AuCaMgZn [F-43m]
functional: r2SCAN meta-GGA
interband ε2 (3 eV): 2.7
interband ε2 (5 eV): 5.1

C5H12CuN2O4 [P-1]
functional: r²SCAN+rVV10
electrons per atom (filled shells, N 2p): 2.5
band centre from the valence band top (filled shells, N 2p): -6.77 eV
electrons per atom (filled shells, H 1s): 0.7
band centre from the valence band top (filled shells, H 1s): -5.45 eV
electrons per atom (filled shells, Cu 3d): 9.3
band centre from the valence band top (filled shells, Cu 3d): -2.05 eV